(V_N + H) near the interface of GaN(0001) with overlying Al2SiO5, 1.5 Å into the GaN from interface 1, the Ga face, (0001), of GaN against Al2SiO5 / r²SCAN (remark: one site in one model; the defect moves or rebonds away from this site; the passivant doesn't stay bonded at the defect; not checked against measurements) / E_bind(H) w.r.t. H_i 5.1 Å into GaN, positive if bound, E_F at CBM(GaN) 1.99 eV
C on Ga's site with added H near the interface of Al2O3 on GaN(0001), 5.9 Å into the GaN from interface 1, the Ga face, (0001), of GaN against Al2O3 / HSE (remark: one site in one model; the passivant doesn't stay bonded at the defect; not checked against measurements) / H binding energy (positive if bound) relative to interstitial H 5.1 Å into GaN, Fermi level at the GaN VBM 1.39 eV / binding energy (bound if positive) versus interstitial H at a depth of 5.1 Å in GaN, Fermi energy at mid-gap of GaN 1.58 eV